compound; space group; case; theory; calculated band gap [eV]; measured
LaPdIn2Si; Imm2; -; r2SCAN+SOC; 0.0; -
WCr3V8; No. 12; -; HSE12s; 0.0; -
zinc-blende BP; F-43m; -2% uniaxial strain along [110]; HSE06; 1.8; unstrained BP (zinc blende, F-43m): band gap 2.0 eV
Zr3MgC; No. 221; -; HSE06; 0.0; -
Ga2CoSe4; No. 121; biaxially strained by -1.5% in the (001) plane; HSE06; 2.3; -
Ga2GeSe; No. 122; -; PBEsol+D3(BJ); 0.5; -
NiAs-type MgSe; -; -; r²SCAN; 3.1; MgSe (zinc blende, F-43m): band gap 4.05 eV (300 K)
B2NP; No. 160; -; LDA; 0.2; -